We ran r²SCAN on beryllium hopping between interstitial positions in hexagonal La₂O₃ (charge state +2) (remark: The lowest form's or the saddle's largest moves, in the smaller cell and then in HSE06, add up to over 0.8 Å, so HSE06's value is less sure; At the lowest form, HSE06 distorts the whole of the smaller supercell about twice as far as r2SCAN does) and found that its migration barrier in the (0 0 1) plane is 0.75 eV and its upper bound on the 3D migration barrier is 1.69 eV.

When Ba on Bi's site in BaBiBS4 (space group C2/m) (in the growth that favours it most) is calculated with r2SCAN with HSE06 band edges, the midgap formation energy is 0.22 eV.

When the (10-10) face of intermetallic LaNiIn (space group No. 189) (La termination above Ni) is calculated with r²SCAN, the electron work function is 2.76 eV.

We ran HSE06 on the (10-10) face of hexagonal WSi₂ (2 Si termination above Si, from the bulk band edges) and found that its ionisation energy is 4.53 eV.

When Ca vacancy in BaCa(CO3)2 (space group P21/m) is calculated with r2SCAN with HSE06 band edges (remark: further charges may be stable), the number of unpaired electrons (q = -1) is 1 and the number of unpaired electrons (q = -2) is 0.00.

When the (100) face of NiV₂O₆·4H₂O (space group No. 15) (O termination above VH) is calculated with r2SCAN+U, the surface relaxation Δz of the outer O atoms (relative to the slab center, outward positive) is 0.23 angstrom.

When zinc-site aluminum (Al_Zn) in CuZn₂GaS₄ (copper zinc gallium sulfide) (space group No. 121) is calculated with DD-RSH-CAM, the donor level (0/+) above Ev is 3.33 eV, the donor ionization energy (0/+) is 0.03 eV, the acceptor ionization energy (-/0) is 3.34 eV and the acceptor level (-/0) below Ec is 0.02 eV.

When a samarium monovacancy (V_Sm) in intermetallic Sm₃Au₃Bi₄ (space group No. 220) (in the growth regime where the defect forms most readily) is calculated with r2SCAN+rVV10 with HSE06 band edges, the midgap formation energy is 1.68 eV.